Computed values

r2SCAN meta-GGA gives B on Si's site next to P on Si's site in α-quartz SiO2 (P3221) (charge 0) (remark: such values missed their lab check) an initial-state Si 2p core-level binding energy shift relative to the pristine crystal for an atom 4.7 Å from the defect center of 0.37 eV and an initial-state O 1s core-level binding energy shift relative to the pristine crystal for an atom 4.8 Å from the defect center of -0.04 eV.
r2SCAN meta-GGA predicts that the complex formed by interstitial O and C substituting for Si in beta-Si3N4 (P6_3/m, no. 176) (q = -2) (remark: such values missed their lab check) has an initial-state Si 2p core-level binding-energy shift relative to the perfect crystal (single atom 3.6 Å from the defect center, lower value of the 2 inequivalent sites at that distance) of -0.80 eV, a Si 2p BE shift vs. defect-free bulk in the initial-state approximation (single atom 3.6 Å from the defect centre, higher-valued of 2 environments at this distance) of -0.65 eV, an initial-state N 1s core-level binding energy shift relative to the pristine crystal for an atom 3.8 Å from the defect center of -0.81 eV, an initial-state Si 2p core-level binding energy shift relative to the pristine crystal for an atom 4.0 Å from the defect center of -1.88 eV, an initial-state N 1s core-level binding energy shift relative to the pristine crystal for an atom 4.1 Å from the defect center of -1.22 eV and an initial-state Si 2p core-level binding energy shift relative to the pristine crystal for an atom 4.2 Å from the defect center of -1.91 eV.
r2SCAN meta-GGA gives the complex formed by interstitial H and O substituting for C in 4H-SiC (P6_3mc, no. 186) (4H host, defect of charge +1 at the C site having 4 Si atoms between 1.88 and 1.90 Å away) (remark: such values missed their lab check; the frozen core may make Si's shifts 10 to 20% too large) an initial-state Si 2p core-level binding energy shift relative to the pristine crystal for an atom 1.6 Å from the defect center of 1.39 eV, an initial-state Si 2p core-level binding energy shift relative to the pristine crystal for an atom 2.0 Å from the defect center of 0.49 eV, an initial-state Si 2p core-level binding-energy shift relative to the perfect crystal (single atom 2.3 Å from the defect center, lower value of the 2 inequivalent sites at that distance) of 1.10 eV, a Si 2p BE shift vs. defect-free bulk in the initial-state approximation (single atom 2.3 Å from the defect centre, higher-valued of 2 environments at this distance) of 1.17 eV and an initial-state Si 2p core-level binding-energy shift relative to the perfect crystal, averaged over 2 atoms 3.3 Å from the defect center of 0.38 eV.
r2SCAN meta-GGA predicts that Bi on Si's site next to Sn on Si's site in diamond cubic Si (Fd-3m) (charge +1) (remark: such values missed their lab check; one k-point can split like atoms by about 0.3 eV; the frozen core may make Si's shifts 10 to 20% too large) has an initial-state Si 2p core-level binding-energy shift relative to the perfect crystal, averaged over 3 atoms 3.1 Å from the defect center of 0.23 eV, an initial-state Si 2p core-level binding-energy shift relative to the perfect crystal, averaged over 3 atoms 3.3 Å from the defect center of 0.58 eV, an initial-state Si 2p core-level binding-energy shift relative to the perfect crystal, averaged over 5 atoms 4.1 Å from the defect center of 0.33 eV, an initial-state Si 2p core-level binding-energy shift relative to the perfect crystal, averaged over 3 atoms 4.9 Å from the defect center of 0.21 eV and an initial-state Si 2p core-level binding-energy shift relative to the perfect crystal, averaged over 3 atoms 5.0 Å from the defect center of 0.29 eV.
r2SCAN meta-GGA predicts that the complex formed by interstitial H and B substituting for Ge in zinc-blende SiGe (F-43m, no. 216) (atomically ordered alloy, defect with charge q = 0) (remark: such values missed their lab check; one k-point can split like atoms by about 0.3 eV; the frozen core may make Si's shifts 10 to 20% too large) has an average initial-state Si 2p core-level shift (CLS, binding-energy scale) from pristine bulk for 3 atoms in the shell 2.3 Å from the defect center, lower in value of the shell's 2 environments of -0.08 eV, a Si 2p BE shift vs. defect-free bulk in the initial-state approximation (single atom 2.3 Å from the defect centre, higher-valued of 2 environments at this distance) of 0.65 eV and an initial-state Si 2p core-level binding energy shift relative to the pristine crystal for an atom 4.9 Å from the defect center of -0.08 eV.
r2SCAN meta-GGA predicts that the complex formed by a vacant O site and a N-on-O antisite in sinoite (Si2N2O) (q = -1) (remark: such values missed their lab check; the frozen core may make Si's shifts 10 to 20% too large) has an initial-state Si 2p core-level binding-energy shift relative to the perfect crystal, averaged over 2 atoms 1.8 Å from the defect center of -0.61 eV, an initial-state Si 2p core-level binding-energy shift relative to the perfect crystal, averaged over 2 atoms 2.3 Å from the defect center of -1.77 eV and an initial-state Si 2p core-level binding energy shift relative to the pristine crystal for an atom 3.7 Å from the defect center of -0.54 eV.